First-principles data

With r2SCAN, we obtain for Ga substituting for Au in V4AuC3 in P63/mmc (25% Ga) an electronic density of states near the Fermi level (within about 0.4 eV) of 0.518 states/eV per atom. Calculations on Pu2Zn3Ga in R-3m, no. 166 with HSE06 yield an electronic density of states near the Fermi level (within about 0.4 eV) of 0.687 states/eV per atom, a spin polarization near the Fermi level of 49.54 % and a largest atomic spin magnetic moment of 5.075 μB. With mBEEF, we obtain for aluminum-site indium (In_Al) in MoCo3Al2 in P4/mmm, no. 123 (12.5% In substitution) an electronic density of states near the Fermi level (within about 0.4 eV) of 0.542 states/eV per atom. Calculations on indium-site scandium (Sc_In) in NaCl-type InP (1 of 16 replaced) with r2SCAN yield an electronic density of states near the Fermi level (within about 0.4 eV) of 0.446 states/eV per atom. With r2SCAN, we obtain for LaCoBN in P4/nmm an electronic density of states near the Fermi level (within about 0.4 eV) of 0.293 states/eV per atom. With HSE06, we obtain for Ti substituting for Hf (6-fold site) in Hf5Si4 in P41212 (1 in 20) an electronic density of states near the Fermi level (within about 0.4 eV) of 0.408 states/eV per atom. With r2SCAN, we obtain for Ge substituting for As (3-fold site) in Ga2B3N3As2 in Cm (16.7% Ge) an electronic density of states near the Fermi level (within about 0.4 eV) of 0.062 states/eV per atom. With HSE06, we obtain for tantalum-site hafnium (Hf_Ta) in TaCu3Zn2 in P4/mmm, no. 123 (1 of 4 replaced) an electronic density of states near the Fermi level (within about 0.4 eV) of 0.364 states/eV per atom. Calculations on TiNi2Sn in Fm-3m, no. 225 with HSE03 yield an electronic density of states near the Fermi level (within about 0.4 eV) of 0.432 states/eV per atom. Calculations on Ti2PdSiGe in Pmc2_1, no. 26 with r2SCAN yield an electronic density of states near the Fermi level (within about 0.4 eV) of 0.579 states/eV per atom, a polycrystalline shear modulus in the Voigt-Reuss-Hill approximation of 90.44 GPa, an E_VRH of 227.8 GPa, a ΔH_mix relative to Ti2PdSi2 (P4/mbm) and Ti2PdGe2 (P4/mbm) of 1.697 meV atom⁻¹, a Poisson's ratio νH in the Hill approximation of 0.259 and a longitudinal sound speed in the polycrystalline material of 6.489 km s⁻¹. With LDA, we obtain for ordered ScVGe0.5Si0.5 in P4mm, no. 99 an electronic density of states near the Fermi level (within about 0.4 eV) of 0.879 states/eV per atom and a largest atomic spin magnetic moment of 0.000 μB. Calculations on ordered Mg0.5Zn0.5Ni2 in F-43m, no. 216 with SCAN yield an electronic density of states near the Fermi level (within about 0.4 eV) of 0.908 states/eV per atom. With HSE12s, we obtain for Zr4CoNi in I422, no. 97 an electronic density of states near the Fermi level (within about 0.4 eV) of 0.886 states/eV per atom. With HSE06, we obtain for Zr substituting for Al (6-fold site) in delta-Al3Ni2 in P-3m1 (1 in 18) an electronic density of states near the Fermi level (within about 0.4 eV) of 0.245 states/eV per atom. With HSE06, we obtain for a neutral oxygen monovacancy (V_O) (site 2 of 3) in Mn3TeO8 in C2/m, no. 12 (36 atoms per supercell) (remark: not the ground state) an electronic density of states near the Fermi level (within about 0.4 eV) of 0.028 states/eV per atom, a spin polarization near the Fermi level of 100 %, a total magnetic moment per cell of 33 μB and a largest atomic spin magnetic moment of 3.548 μB. Calculations on a neutral Mn vacancy (site 2 of 2) in Mn3Ge in I4/mmm (32-atom cell) with r2SCAN yield an electronic density of states near the Fermi level (within about 0.4 eV) of 0.588 states/eV per atom, a spin polarization near the Fermi level of -21.51 %, a total magnetic moment per cell of 9.576 μB and a largest atomic spin magnetic moment of 3.769 μB.